Calculated properties

An O atom (bonded to 2 In and 2 Zn; 2.52 Å from the defect) at an O vacancy holding one H (charge +1; as H on metal; the missing O was bonded to 2 In, 1 Ga and 1 Zn; nearest metals Ga at 1.8 Å, Zn at 2.2 Å, In at 2.6 Å, In at 2.8 Å and Ga at 3.3 Å) in amorphous InGaZnO4 (cooled at 270 K/ps) was studied in HSE06 on r²SCAN geometries (remark: such values missed their lab check; a learned potential made the glass), where its C_Q (e²qQ/h) of ¹⁷O equals 5.54 MHz.